First-principles data

| compound | case | theory | remark | mean ICOHP of the intact back bonds to Ga, In, Zn before the modification (surface O bonded to 1 H of the added atoms) [eV] | mean ICOHP of the intact back bonds to Ga, In, Zn after the modification (surface O bonded to 1 H of the added atoms) [eV] |
|---|---|---|---|---|---|
| initially bare a-InGaZnO4 with 7.7 HCl adsorbed per nm² | surface area of 1.16 nm² per cell | r2SCAN+rVV10 | a rebuilt layer, which a real surface needn't reach; from a provisional projection; one patch of a glass that a learned potential made | -5.91 | -4.94 |